Computed values

ordered GeSn₀.₅Si₀.₅C₃ (Cm) / DFT-r2SCAN / heat of formation: 0.80 eV atom⁻¹
Ba2Sr3Ca (Amm2) / DFT-r2SCAN / heat of formation: 0.03 eV atom⁻¹
CrMnSb₂O₈ (Cmmm) / DFT-r2SCAN (remark: not the ground state) / heat of formation: -1.85 eV atom⁻¹
Nb-W-Mo compound Nb₃W₃Mo₂ (Immm) / r²SCAN+D3(BJ)-ATM / heat of formation: -0.08 eV atom⁻¹
ordered Mg₀.₅Zn₀.₅Se (Pm) / DFT-PBEsol / heat of formation: -0.93 eV atom⁻¹
Ti-Ag-Al compound TiAgAl₂ (P4mm) / DFT (LDA) (remark: doubtful: it includes the strain energy of another functional's geometry) / heat of formation: -0.14 eV atom⁻¹
pyrochlore In₂Ir₂O₇ / DFT-PBEsol / heat of formation: -1.20 eV atom⁻¹
Au-Cu-In compound Au₂CuIn (I4/mmm) / BEEF-vdW (remark: doubtful: it includes the strain energy of another functional's geometry) / heat of formation: -0.04 eV atom⁻¹